DFT results

lutetium oxide Lu2O3 (No. 206)
functional: DFT-HSE06
calculated smallest direct band-gap energy Eg,dir: 5.36 eV
observed: band gap = 5.8 eV (cubic)

PbSb2O6-type SrSb2O6
functional: DFT-HSE06
calculated smallest direct band-gap energy Eg,dir: 5.06 eV